DFT (LDA) gives barium and tantalum co-doped HfO$_{2}$, monoclinic P21/c polymorph, 6.25% and 12.5% of cation sites respectively (fully relaxed, single Hf$_{26}$Ta$_{4}$Ba$_{2}$O$_{64}$ SQS) a one third of the trace of the static dielectric tensor at fixed strain of 20.1, a lowest principal clamped static permittivity ε^S of 15.8, an ε$_{2}$^S (static, ε$_{1}$^S ≤ ε$_{2}$^S ≤ ε$_{3}$^S, principal values) of 21.5 and an ε$_{max}$^S (static, largest principal value) of 22.9.
DFT-PBEsol predicts that layered perovskite Sr$_{5}$Ti$_{4}$O$_{13}$ (Ruddlesden-Popper) with 2 La in place of Sr and 2 Al in place of Ti for every 2 formula units (most stable configuration found, fully relaxed (zero stress), space group P$\bar{1}$, RP cell axes ordered a ≤ b, single domain, clamped, 0 K) (remark: the same calculation in r2SCAN+rVV10 missed its lab check; its symmetry isn't settled) has an average static permittivity ⟨ε$_{s}$⟩ of 59.1, an ε$_{s}$ along a of 73.7, a static dielectric constant along b of 73.5 and an ε$_{c}$(0) of 30.2.
r2SCAN+rVV10 with PBEsol's Born charges and ε∞ gives perovskite SrTiO3 with 4 Ba for Sr in 8 formula units (one quasi-random cell, (110) film clamped to the lattice of SrRuO3, space group Ama2, pseudocubic axes a ≤ b, single domain at 0 K and fixed strain) (remark: this method missed its lab check; functionals disagree over twofold along one direction; functionals give different space groups; for one orientation of the dopants; the cell is polar, so this may be a frozen ferroelectric's response; omits the quantum motion that keeps real SrTiO3 non-polar) an average static permittivity ⟨ε$_{s}$⟩ of 234, an out-of-plane static κ of 67.9, an ε$_{s}$ along a of 82.4, a static dielectric constant along b of 82.4 and an ε$_{c}$(0) of 540.
r2SCAN+rVV10 with PBEsol's Born charges and ε∞ predicts that anatase TiO$_{2}$ with 4 P_Ti + 1 Ti vacancy per 12 f.u. (lowest-energy config. found, stress = 0, SG P1, ideal anatase axes, a ≤ b, single domain, const. strain, T = 0 K) (remark: this method missed its lab check; the anatase cell is partly reconstructed) has an average static permittivity ⟨ε$_{s}$⟩ of 20.7, an ε$_{s}$ along a of 19.7, a static dielectric constant along b of 26.6 and an ε$_{c}$(0) of 15.7.
DFT (LDA) predicts that La-doped tetragonal (P42/nmc) HfO$_{2}$ with La on 12.5% of cation sites and compensating vacancies on 3.12% of O sites (on a (001) polar-phase template at +2% epitaxial strain, in its own energetically favored orientation, one Hf$_{28}$La$_{4}$O$_{62}$ quasirandom configuration) (remark: the same calculation in r2SCAN+rVV10 missed its lab check; the tetragonal cell is distorted, and is tetragonal only on average) has a one third of the trace of the static dielectric tensor at fixed strain of 27.4, a clamped static out-of-plane κ for a fourfold axis lying in the film plane of 30.3, a lowest principal clamped static permittivity ε^S of 22.8, an ε$_{2}$^S (static, ε$_{1}$^S ≤ ε$_{2}$^S ≤ ε$_{3}$^S, principal values) of 28.2 and an ε$_{max}$^S (static, largest principal value) of 31.1.
DFT-r2SCAN predicts that polar orthorhombic HfO$_{2}$ (space group Pca2_1) with 3.12% of the cations replaced by La and 1.56% of the anions replaced by H (fully relaxed, single Hf$_{31}$LaO$_{63}$H SQS) has a one third of the trace of the static dielectric tensor at fixed strain of 21.8, a static k value along the long a-axis at fixed strain of 19.3, a strain-clamped static dielectric constant ε$_{bb}$ of 23.7 and a low-frequency dielectric constant along [001], the polar axis, at constant strain of 22.5.
r2SCAN+rVV10 with PBEsol's Born charges and ε∞ gives perovskite SrTiO3 with 2 Er for Ti and 1 O vacancy in 8 formula units (lowest arrangement found, stress-free, space group P1, pseudocubic axes a ≤ b ≤ c, single domain at 0 K and fixed strain) (remark: this method missed its lab check; the cell is polar, so this may be a frozen ferroelectric's response; omits the quantum motion that keeps real SrTiO3 non-polar) an average static permittivity ⟨ε$_{s}$⟩ of 33.0, an ε$_{s}$ along a of 32.9, a static dielectric constant along b of 37.8 and an ε$_{c}$(0) of 28.3.
DFT-r2SCAN gives aluminum and molybdenum co-doped HfO$_{2}$, monoclinic P21/c polymorph, 6.25% and 3.12% of cation sites respectively (fully relaxed, single Hf$_{29}$Al$_{2}$MoO$_{64}$ SQS) a one third of the trace of the static dielectric tensor at fixed strain of 18.4, a lowest principal clamped static permittivity ε^S of 15.1, an ε$_{2}$^S (static, ε$_{1}$^S ≤ ε$_{2}$^S ≤ ε$_{3}$^S, principal values) of 19.0 and an ε$_{max}$^S (static, largest principal value) of 21.2.
DFT (LDA) predicts that (Sc, P) co-doped rutile TiO$_{2}$ with 1 Sc and 1 P on Ti sites in 16 formula units (lowest arrangement found, stress-free, space group Fmmm, the ideal rutile cell's axes a ≤ b, single domain at 0 K and fixed strain) (remark: the same calculation in r2SCAN+rVV10 missed its lab check; a very soft mode makes the permittivity uncertain along one axis; functionals disagree on whether it's polar; undoped rutile TiO2 comes out much too soft) has an average static permittivity ⟨ε$_{s}$⟩ of 291, an ε$_{s}$ along a of 232, a static dielectric constant along b of 232 and an ε$_{c}$(0) of 410.
DFT-PBEsol predicts that polar orthorhombic (Pca21) Hf0.5Zr0.5O2 with Ba on 6.25% of the cation sites and W on 6.25% of the cation sites (stress-free, one quasi-random Hf14Zr14Ba2W2O64 cell) has a one third of the trace of the static dielectric tensor at fixed strain of 29.7, a static k value along the long a-axis at fixed strain of 24.6, a strain-clamped static dielectric constant ε$_{bb}$ of 34.3 and a low-frequency dielectric constant along [001], the polar axis, at constant strain of 30.1.
DFT-PBEsol gives an anatase cell of 16 TiO$_{2}$ units in which bismuth replaces 1 of the titanium atoms and fluorine replaces 1 of the oxygen atoms (lowest-energy arrangement found, stress-free relaxation, space group Pm, anatase axes a ≤ b, mechanically clamped single domain at 0 K) (remark: the same calculation in r2SCAN+rVV10 missed its lab check; functionals give different space groups; the cell is polar, so this may be a frozen ferroelectric's response) an average static permittivity ⟨ε$_{s}$⟩ of 47.9, an ε$_{s}$ along a of 60.9, a static dielectric constant along b of 54.5 and an ε$_{c}$(0) of 28.2.
DFT-PBEsol gives Hf$_{0.5}$Zr$_{0.5}$O$_{2}$ in the tetragonal P42/nmc phase with Se at an anion-site fraction of 6.25% (fully relaxed, single Hf$_{16}$Zr$_{16}$O$_{60}$Se$_{4}$ SQS) (remark: the same calculation in r2SCAN+rVV10 missed its lab check; the tetragonal cell is distorted, and is tetragonal only on average; linear only in small fields) a one third of the trace of the static dielectric tensor at fixed strain of 43.0, a lowest principal clamped static permittivity ε^S of 22.4, an ε$_{2}$^S (static, ε$_{1}$^S ≤ ε$_{2}$^S ≤ ε$_{3}$^S, principal values) of 46.2 and an ε$_{max}$^S (static, largest principal value) of 60.5.
DFT-PBEsol predicts that polar o-HfO$_{2}$ co-doped on the cation sublattice with Sr (3.12%) and W (3.12%) (fully relaxed, single Hf$_{30}$SrWO$_{64}$ SQS) has a one third of the trace of the static dielectric tensor at fixed strain of 23.5, a static k value along the long a-axis at fixed strain of 21.0, a strain-clamped static dielectric constant ε$_{bb}$ of 26.0 and a low-frequency dielectric constant along [001], the polar axis, at constant strain of 23.7.
r2SCAN+rVV10 predicts that lanthanum and phosphorus co-doped Hf$_{0.5}$Zr$_{0.5}$O$_{2}$, monoclinic P21/c polymorph, 3.12% and 3.12% of cation sites respectively (fully relaxed, single Hf$_{15}$Zr$_{15}$LaPO$_{64}$ SQS) has a one third of the trace of the static dielectric tensor at fixed strain of 19.3, a lowest principal clamped static permittivity ε^S of 16.2, an ε$_{2}$^S (static, ε$_{1}$^S ≤ ε$_{2}$^S ≤ ε$_{3}$^S, principal values) of 20.2 and an ε$_{max}$^S (static, largest principal value) of 21.5.
DFT-PBEsol gives Ba$_{4}$Hf$_{3}$O$_{10}$ in the Ruddlesden-Popper structure (single-domain I4/mmm phase at 0 K, (001) thin film with 0% in-plane biaxial strain, axes as in the undistorted RP cell, a ≤ b, strain held fixed) (remark: not checked against measurements; its symmetry isn't settled) an average static permittivity ⟨ε$_{s}$⟩ of 36.9, an out-of-plane static κ of 26.5, an ε$_{s}$ along a of 42.1, a static dielectric constant along b of 42.1 and an ε$_{c}$(0) of 26.5.
DFT-r2SCAN predicts that monoclinic (P21/c) Hf0.25Zr0.75O2 with Ga on 6.25% of the cation sites and compensating vacancies on 1.56% of the O sites (stress-free, one quasi-random Zr23Hf7Ga2O63 cell) has a one third of the trace of the static dielectric tensor at fixed strain of 19.2, a lowest principal clamped static permittivity ε^S of 16.2, an ε$_{2}$^S (static, ε$_{1}$^S ≤ ε$_{2}$^S ≤ ε$_{3}$^S, principal values) of 19.8 and an ε$_{max}$^S (static, largest principal value) of 21.5.